1. intermediate of the gas-phase ligand exchange Mo(CH2CHCH2)Cp(CO)2 + AlH(CH3)2 → MoHCp(CO)2 + Al(CH2CHCH2)(CH3)2, spin singlet, original and newly formed bonds coexisting: r2SCAN-D4//ωB97X-D3(BJ) (remark: not checked against measurements) relative enthalpy ΔH at 298 K (isolated reactants taken as zero) -38.6 kJ/mol
2. Mn substituting for Al at the coincidence interface of Al-terminated θ-CuAl2(001) with N-terminated WC-type TaN(0001), one solute atom per 1.08 nm², matched at 3:15 surface cells, rotated by 15°, TaN strained by 0.1% and -3.7%: r²SCAN (remark: not checked against measurements; an idealized interface, with no sites tried inside the TaN) lowest segregation energy, referenced to a substitutional site in bulk CuAl$_2$ (negative values favour segregation) -0.56 eV
3. a-In-Ga-O (cation ratio In:Ga = 1:2), O atom (neighbours Ga at 1.84 Å (which has 4 O), Ga at 1.84 Å (4 O), Ga at 1.89 Å (5 O)), quenched, defect-free, sample ID 3, 1 eV broadening applied, energy calibrant: measured ZnO peak: r2SCAN with a full core hole (remark: such values missed their lab check; a learned potential made the glass) O K-edge absorption onset at a cross section of 0.25 Mb 533.42 eV, O K-edge XAS intensity-weighted average energy (IWAE, 528–548 eV) 538.89 eV, O K-edge XAS peak position (1st of 2 peaks) 535.8 eV, O K-edge absorption peak energy (2nd of 2 peaks) 546.0 eV
4. conversion of H$_2$O and Ti(OH)$_3$(OSiF$_3$) to SiF$_3$(OH) and Ti(OH)$_4$ in an aqueous medium, undissociated species, c = 1 mol/L, pure H2O as implicit solvent only: LC-ωPBE-D3(BJ)/SMD//B3LYP-D4 (remark: checked against only a few measurements) reaction free energy at 25 °C 19.3 kJ/mol
5. interstitial H near the interface of Al2O3 on cation-terminated In0.5Ga0.5As(001), 0.1 Å into the amorphous Al2O3 from interface 1, the upper cation-terminated (001) face of In0.5Ga0.5As against Al2O3, bonded to 1 O at charge +1, bonded to 1 O at charge -1: HSE06 (remark: one site in one model; the H stays a proton, with its electrons on the stack's own atoms; this method missed its lab check) isotropic In-115 hyperfine coupling constant of the atom with the largest spin density, charge state 0 6141.7 MHz
6. low-cristobalite SiO$_2$(101) (single-silanol coverage: 4.9 nm⁻²), band of the Si-O stretch of OH bonded to Si (mixed with the bend of OH bonded to Si; motion of the slab's own bonds; 6 modes per cell) at the reacting site before the step O-H* + SiMe3(OEt) → O-SiMe2(OEt)* + CH4, computational cell 1.6 nm² in area: r2SCAN+rVV10 average bond length for the stretching mode 1.630 Å, k$_∥$ (Cartesian, interatomic, along the bond) 26.3 eV/Å², participation of the named motion in the band 54 %
7. initially bare In0.5Ga0.5As(110), after adsorbing 5.5 Cl per nm², removal of one surface atom as AsCl3(g), 1.46 nm² cell: rev-vdW-DF2//r2SCAN+rVV10 (remark: not checked against measurements; a rebuilt layer, which a real surface needn't reach; an upper bound; the alloy is an ordered stand-in) E$_{removal}$ (easiest site found, any ligands from the surface) 3.19 eV
8. wurtzite AlN (P63mc), Ge on Al's site next to Hf on Al's site, charge -1, spin 1/2, about Cs symmetry, nucleus: Al with 4 N at 1.88 to 1.90 Å, 5.3 Å from the atom with the most spin, mean of 2 alike: HSE06 ²⁷Al quadrupolar coupling constant 1.55 MHz, η 0.42, net unpaired spin inside the atomic Voronoi polyhedron 0.003 electrons, s-orbital spin population in the atom's PAW sphere 0.001 electrons, site-projected net spin of p character (PAW sphere) 0.001 electrons
9. RuSi (Pm$\bar{3}$m, cubic), Ag diffusing by the vacancy mechanism, Si-site species + V_Si pair, chemical-potential range cut off by elemental precipitation or spontaneous vacancies, stability against other compounds not imposed: optB86b-vdW on r2SCAN geometries (remark: the same calculation in r2SCAN missed its lab check; may not be converged with the cell's size; diffusion in real samples may be far faster) Ru-rich activation energy for diffusion via equilibrium vacancies 2.39 eV, Si-rich activation energy for diffusion via equilibrium vacancies 3.00 eV
10. InP (F-43m), Be on In's site at the perfect screw dislocation, Burgers vector 1/2⟨110⟩, line along ⟨110⟩, core structure: glide set, reconstructed with a double period, one defect per 16.7 Å of line: dielectric-dependent r2SCAN hybrid on r2SCAN geometries (remark: the same calculation in r2SCAN missed its lab check in Si) dislocation binding energy with the Fermi level at the middle of the band gap, positive if attractive, defect charge -1 in the bulk and +1 at the dislocation core 0.68 eV
11. pristine (0001) facet of alpha-Al$_2$O$_3$, band of the umbrella of CH3 bonded to Si (3 modes per cell) at the reacting site after the step SiMe3Cl → SiMe3* + Cl*, computational cell 1.4 nm² in area: r2SCAN+rVV10 (remark: such values missed their lab check in r2SCAN+rVV10; other bonds also changed, which the equation doesn't show; the product may have lower forms) lowest harmonic frequency in the band 1253 cm-1, max. harmonic freq. in the band 1280 cm-1, harmonic vibrational frequency for an electric field normal to the surface 1271 cm-1, harmonic vibrational wavenumber for polarisation in the surface plane 1260 cm-1
12. hexagonal La$_2$O$_3$, point defect Sr$_{\mathrm{La}}$, charge -1, atom: O with 3 La at 2.33 to 2.41 Å and 1 Sr at 2.44 Å, 2.4 Å from the defect: HSE06 ΔSCF on r2SCAN geometries (remark: such values missed their lab check) oxygen 1s core-electron binding energy minus its value at the same site in the defect-free lattice -0.30 eV, O 1s core-level shift with respect to the site-averaged pristine bulk value -0.17 eV
13. diffusion of the pair of substitutional Al and a vacancy on Si sites along the coincidence interface of tetragonal WSi2(110) with Ti-terminated TiN(111), near-coincidence 4:9 cell, rotated through 0.2°, TiN layer under 1.2% and 0.4% in-plane strain: PBEsol (remark: the same calculation in r2SCAN missed its lab check; an idealized interface) E$_m$ along [$\bar{1}$11] 1.99 eV, migration barrier in the plane, perpendicular to [$\bar{1}$11] 1.99 eV, migration barrier along the easiest direction, referenced to bulk 1.32 eV, migration barrier in the easiest direction minus the bulk's, plus the segregation energy 0.96 eV
14. terminal O with a dangling bond, attached to one Si, near the interface of SiO$_2$ on Si(111) in model 2, 0.7 Å into the amorphous SiO2 from interface 2, total charge 0, reaction: O-H → bare O + H in a nearby bond: r²SCAN (remark: one path at one site in one model; only H's modes are counted; not checked against measurements) ΔZPE of the forward barrier for H -0.170 eV, zero-point correction to the forward migration or reaction barrier for ²H -0.120 eV, zero-point contribution to the barrier of the back reaction with hydrogen -0.052 eV, zero-point energy correction to the reverse barrier for deuterium -0.036 eV, zero-point energy correction to the reaction energy, with hydrogen -0.119 eV, ΔE$_{ZPE}$ (reaction, D) -0.084 eV
15. near-interface Si dangling bond with three O back-bonds at SiO$_2$/Si-strained Si$_{0.5}$Ge$_{0.5}$(001), 3.6 Å into the amorphous SiO2 from interface 2, total charge 0, reaction: Si-H + H′2 → Si-H′ + HH′: RPBE (remark: one path at one site in one model; an end point may not be fully relaxed; the path dips below its end; the same calculation in HSE06 missed its lab check) reverse reaction barrier 2.51 eV, reaction energy, ΔE -0.33 eV
16. zincblende GaAs, Ga$_{\mathrm{As}}$-N$_{\mathrm{As}}$ complex, charge +1, spin 1/2, about C1 symmetry, nucleus: As with 4 Ga at 2.44 to 2.47 Å, 4.16 Å from the atom with the most spin: r2SCAN on HSE06 geometries (remark: the isotropic part lacks core polarization; in a test radical the isotropic part was over 25% off the all-electron value) isotropic hyperfine coupling to arsenic-75 23.6 MHz, axial component T of the As-75 hyperfine tensor (A∥ = a$_{iso}$ + 2T) 18.1 MHz
17. initially adsorbate-free Mo(100) slab with Cl added at an areal density of 1.3 nm⁻², recoil ejection of MoCl from the surface, 8.232 eV outward recoil normal to the surface applied to all of MoCl including shared ligands, one trajectory, 9 Mo-Mo and 1 Cl-Mo bonds to the surface, Mo 2.11 Å below the highest atom, A = 0.79 nm², T = 0 K: r2SCAN molecular dynamics upward displacement of the MoCl after 15.9 fs 0.53 Å, upward displacement of the MoCl after 33.59 fs 1.06 Å, upward displacement of the MoCl after 53.54 fs 1.56 Å, upward displacement of the MoCl after 76.5 fs 2.07 Å, upward displacement of the MoCl after 101.5 fs 2.53 Å, upward displacement of the MoCl after 131 fs 3.00 Å
18. Sb-substituted Si$_3$Ge (P-4m2, 0.521% of Si atoms replaced, dopant density 1.9×10²⁰ cm⁻³), ordered alloy, neutral dopant supercell, mm2 site bonded to 2 Si and 2 Ge, cell not relaxed after doping (undoped r2SCAN lattice): r²SCAN (remark: not checked against measurements; another form is close in energy, and other methods may prefer it) avg. NN bond length at the Sb atom 2.590 Å, length of the shortest bond to antimony 2.569 Å, maximum Sb–ligand bond length 2.610 Å, Sb displacement from the substitutional site 0.01 Å, average first-shell distance around the replaced atom in the undoped lattice 2.379 Å
19. C-substituted GaAlAs$_2$ (P-4m2, 3.12% of Al atoms replaced, dopant density 3.4×10²⁰ cm⁻³), periodically doped ordered alloy, neutral dopants in the -42m-symmetric configuration, cell held at the pristine r2SCAN size and shape: r²SCAN (remark: not checked against measurements) avg. NN bond length at the C atom 2.168 Å, C displacement from the substitutional site 0.00 Å, average first-shell distance around the replaced atom in the undoped lattice 2.454 Å
20. single Cl atom inserted into amorphous Ta$_{50}$N$_{32}$O$_{18}$, not ZPE-corrected, mean across cells: RPBE on rescaled r2SCAN geometries (remark: not checked against measurements; a cell of the glass isn't fully settled; the settled glass's own saddles weren't calculated, which makes the barrier unsure; a most stable site has a host atom moved to another place, and a lower one may have been missed; an unconverged hop may be higher; leaves out a cell with no converged saddle; for H in metallic glasses such barriers are mostly above the measured ones; a learned potential made the glass) E$_a$ for diffusion 4.32 eV
21. wurtzite ZnO(10$\bar{1}$0) fluorinated to 11.9 F/nm², surface Zn atom (bonded to 3 F and O, and to Cl of the adsorbate; 1.4 Å below the adsorbate-free surface's top heavy atom) beside reacted SiH2Cl2 (split into ClFH2Si (with F from the slab, with no bond to the surface) and Cl (on Zn)), coverage 0.75 × 10¹⁴ cm⁻²: HSE06 ΔSCF on r2SCAN+rVV10 geometries (remark: its lab check passed, but had no case like this; the surface is metastable, as it has a lower form; other products may be lower) Zn 2p3/2 relative binding energy (substrate line set to zero) 0.85 eV
22. tetragonal (P42/nmc) ZrO2 with La on 3.12% of the cation sites, Sc on 3.12% of the cation sites and compensating vacancies on 1.56% of the O sites, stress-free, one quasi-random Zr30LaScO63 cell: LDA (remark: not checked against measurements) calculated band gap E$_g$ (counting any defect levels) 3.86 eV
23. MgZnO$_2$ in space group Pmc2₁ with 3.12% Mo substitution on the Mg sublattice, 6.6×10²⁰ cm⁻³, ordered alloy, periodic array of neutral dopants, at the undoped r2SCAN lattice, site symmetry 1, no spin-orbit coupling: LAK on r2SCAN geometries (remark: not checked against measurements; another form is close in energy, and other methods may prefer it) calculated mean energy of the lowest majority-channel Mo d in-gap level relative to the valence band top 1.54 eV, calculated bottom of the lowest majority-spin Mo d level in the gap (above the valence band edge) 1.43 eV, calculated upper edge of the lowest majority-spin Mo d impurity band in the gap above the valence band edge 1.66 eV, filling of the lowest spin-majority Mo d state in the bandgap 100 %, share on Mo of the lowest majority-spin Mo d level in the gap 75 %
24. aqueous [WO(C6H4O2)2(OH)]⁻, distorted octahedral, singlet, ligand bound by 4 phenolic O; ligand, in any protonation state: catecholate: ωB97M-V/SMD//B3LYP-D4 with no outer waters E(HOMO) -7.848 eV, E$_{LUMO}$ (possibly a diffuse state) -0.096 eV, continuum solvation energy -214.4 kJ/mol, electric dipole moment with respect to the center of mass 4.90 D
25. monoclinic ZrO2 (P21/c), Zn on Zr's site, charge -1, spin 1/2, about C1 symmetry, nucleus: O with 3 Zr at 2.07 to 2.18 Å, 2.39 Å from the atom with the most spin: HSE06 (remark: this charge is never the stable one) site-projected net spin of p character (PAW sphere) 0.143 electrons
26. gaseous LaH(NHMe)2, name: hydridobis(methylamido)lanthanum: binary-encounter-Bethe (BEB) theory on Hartree-Fock orbitals with an ωB97M-V threshold (remark: not checked against measurements) electron-impact TICS at 10 eV 0.788 Å²
27. adsorbed Ni adatom on a free-standing single puckered layer of SnSe: HSE06 (remark: the same atoms are lower as another defect; a hybrid suits the metal reservoir poorly; not checked against measurements) formation enthalpy of the neutral defect with respect to fcc Ni 1.04 eV
28. elementary step O$_2$* → 2O* on Ru(0001) in the presence of 5.9 CH$_3$* per nm², slab area 1.02 × 10⁻¹⁴ cm² per cell: rev-vdW-DF2 (remark: this method missed its lab check on clean surfaces' barriers; an adsorbed state may be short-lived) intrinsic activation energy of the surface step, from the adsorbed reactant 0.05 eV
29. a-In-Zn-O (cation ratio In:Zn = 1:2), O atom (bonded to 3 In and 2 Zn at 1.95 to 2.48 Å), pristine structure from quench run 7: r2SCAN with semicore states (remark: such values missed their lab check; a learned potential made the glass) electric quadrupole coupling constant C_Q of the O-17 nucleus 2.16 MHz
30. IrF$_6$(ads) → IrF$_5$(ads) + F(ads) on Ir(211) at an Al precoverage of 3.7 nm⁻², slab area 1.09 × 10⁻¹⁴ cm² per cell: harmonic transition-state theory on RPBE//rev-vdW-DF2 (remark: the surface itself rearranges; may be too fast, as any rise to the separated fragments isn't counted) log10 of the reactive sticking probability at 300 °C 0.0
31. reaction Ni(EtCp)2* → Ni(cyclo[C(CHCH3)CHCHCHCH])(EtCp)* + H* on Al/Ni-terminated NiAl(110) precovered with 2.4 (EtCp) per nm², slab area 1.64 × 10⁻¹⁴ cm² per cell: rev-vdW-DF2 (remark: this method missed its lab check on clean surfaces' barriers; the barrier may be too high, as the path starts above the reactants' lowest state; the layer rearranges into a higher form than its reference, and a lower one may exist; the search may have missed a lower arrangement of the layer) intrinsic activation energy of the surface step, from the adsorbed reactant 1.60 eV, apparent activation energy relative to the gas-phase reactant 0.71 eV, ΔE$_a$,app (covered − clean), with gas-phase reference states 0.88 eV
32. reaction Zr(CH3O)(MeCp)2(CH3)* + H* → Zr(CH3O)(MeCp)2* + CH4* on Si-terminated ZrSi2(021) (axes c < a < b): rev-vdW-DF2 (remark: this method missed its lab check; the saddle is only one stage's, and another may be higher; DFT didn't follow the whole path) activation energy E$_a$ (reference: reactants adsorbed separately) 1.63 eV